| formula | space group | case | theory | remark | result |
|---|---|---|---|---|---|
| tetragonal BeCdSn<sub>2</sub>As<sub>4</sub> | I-42m | - | HSE | - | computed E<sub>g</sub> (direct) 0.67 eV; computed band-gap energy (incl. SOC) 0.55 eV |
| NaCl-type GaTe(110) surface | - | - | r2SCAN+rVV10 | - | workfunction 4.65 eV |
| orthorhombic LiPbCoO<sub>4</sub> | Imma | - | r2SCAN+U | - | incompressibility 104 GPa |
| tetragonal SrMg<sub>6</sub>Si<sub>2</sub> | P4/mmm | - | r²SCAN | - | modulus of rigidity 34 GPa; modulus of elasticity 82 GPa |
| hexagonal GdFeNi<sub>4</sub> | P-6m2 | - | r²SCAN | - | formation energy per atom -0.21 eV atom⁻¹ |
| CaGeN | P-3m1 | - | r²SCAN | - | magnetization M 0.00 μ_B/atom |
| tetragonal Pb<sub>4</sub>CrSn<sub>11</sub>Te<sub>16</sub>(100) surface | I4/mmm | - | r2SCAN+rVV10 | - | surface energy σ 0.34 J m⁻² |
| CaCu6Ge2 | P4/mmm | compare: mixture | DFT-LDA | - | volume in the local-density approximation 13.94 A^3/atom; formation energy in the local density approximation -0.193 eV atom⁻¹ |
| rhombohedral Ir<sub>3</sub>Se<sub>8</sub> | R-3 | - | r2SCAN+rVV10 | - | formation energy per atom -0.37 eV atom⁻¹ |
| tetragonal AgIn<sub>4</sub>GaSe<sub>8</sub> | P-42m | - | r2SCAN+rVV10 | - | magnetization M 0.00 μ_B/atom |
| tetragonal SrInAlSe<sub>4</sub> | P4/nbm | - | r2SCAN+rVV10, without spin-orbit coupling, averaged at 300 K, over all directions | - | mean hole effective mass m<sub>h</sub>* 0.97 m₀ |
| monoclinic WTc<sub>2</sub>As<sub>12</sub> | C2/c | - | r²SCAN | - | density 7.59 g/cm^3; decomposition energy (negative if stable) 31 meV per atom; cohesive energy 3.76 eV atom⁻¹; electronic density of states at the Fermi level N(E<sub>F</sub>) 0.25 per eV per atom |
| cubic Cr<sub>3</sub>RhN(111) surface | Pm-3m | - | GGA-PBEsol | - | workfunction 5.09 eV |
| orthorhombic Au<sub>2</sub>Ge | Cmmm | - | r²SCAN | - | magnetization M 0.00 μ_B/atom |
| PrLuO<sub>3</sub> perovskite(100) surface | - | - | band alignment (HSE06, as a correction to r2SCAN) | about 0.3 eV more on a face of like energy; 4f levels left out | HSE06 hole injection barrier from GaAs 1.29 eV; limiting energy barrier from GaAs at the lowest-energy facet with the HSE06 hybrid functional 1.29 eV |
| trigonal Li<sub>2</sub>Ca<sub>3</sub>Zn<sub>2</sub>P<sub>4</sub> | P-3m1 | - | r2SCAN+rVV10 | - | density 3.10 g/cm^3; decomposition energy (negative if stable) 28 meV per atom; cohesive energy 3.51 eV atom⁻¹ |
| cubic ordered CoSn<sub>0.0625</sub>Si<sub>0.9375</sub> | Fm-3m | - | r²SCAN | - | magnetization M 0.45 μ_B/atom |
| Zr10Al6N | P-31m | no spin | r²SCAN | - | cell volume per atom 19.5 A^3/atom |
| tetragonal CuMg<sub>24</sub>Zn<sub>7</sub>Te<sub>32</sub> | P-42m | - | r2SCAN+rVV10 | - | cell volume per atom 31.9 A^3/atom |
| hexagonal LaPd<sub>3</sub>Pt<sub>2</sub>(11-21) surface | P6/mmm | - | r²SCAN | - | surface energy σ 1.50 J m⁻² |
| tetragonal MnCd<sub>4</sub>In<sub>8</sub>Sn<sub>3</sub>As<sub>16</sub> | I-4m2 | - | r2SCAN+rVV10 | - | modulus of rigidity 21 GPa; modulus of elasticity 56 GPa |
| Ba4Nb3O10 | I4/mmm | (001) surface | the study of adsorption in HSE06 (starting from r2SCAN's structures) | - | hydrogen adsorption energy calculated with the HSE06 hybrid functional -0.124 eV |
| tetragonal ordered Cd<sub>0.5</sub>Zn<sub>0.5</sub>S | I-42d | - | r²SCAN | - | incompressibility 69 GPa |
| orthorhombic W<sub>15</sub>RhC<sub>16</sub> | Fmm2 | - | r²SCAN | - | density 15.24 g/cm^3; decomposition energy (negative if stable) 71 meV per atom; cohesive energy 7.81 eV atom⁻¹; electronic density of states at the Fermi level N(E<sub>F</sub>) 0.16 per eV per atom |